First-principles data

1. bare, unpassivated (100) MgO, C atom (bonded to H and 2 C, and to Mg of the surface) of intact adsorbed hexafluoroacetylacetone (enol), coverage 0.71 per nm²: r²SCAN ΔSCF on r²SCAN+rVV10 geometries (remark: its lab check passed, but had no case like this; at best metastable, as a reacted form is lower; a bond of the surface opens) C 1s binding energy (referenced to the vacuum level of the adsorbate-free surface, calibrated to one measured line) 288.59 eV
2. Mo(PF3)6_ad on the Si termination of tetragonal MoSi2(112) already bearing Mo adatoms at an areal density of 19.4 nm⁻², 1.65 nm² cell: optB88-vdW//rev-vdW-DF2 (remark: the same calculation in rev-vdW-DF2 missed its lab check on clean surfaces) ΔE_ads (negative for stable adsorption) -1.00 eV
3. diffusion of the interstitial N along the coincidence interface of Si-terminated NiSi2(111) with N-terminated TiN(111), matched at 7:12 surface cells, rotated by 10.9°, TiN strained by -2.8% and -2.8%: RPBE (remark: the same calculation in r2SCAN missed its lab check; an idealized interface) migration energy along [-101] 1.64 eV, migration energy along [1-21] 1.64 eV, lowest activation energy for migration along the boundary minus that in the bulk 1.31 eV, migration barrier in the easiest direction minus the bulk's, plus the segregation energy -0.55 eV
4. the gas-phase protolysis WOCl3F + HCl → WOCl4 + HF: ωB97M-V//ωB97X-D3(BJ) Eckart transmission coefficient for the highest-energy transition state at 100 °C 1.1, Eckart transmission coefficient for the highest-energy transition state at 200 °C 1.1, Eckart transmission coefficient for the highest-energy transition state at 300 °C 1.1, Eckart transmission coefficient for the highest-energy transition state at 400 °C 1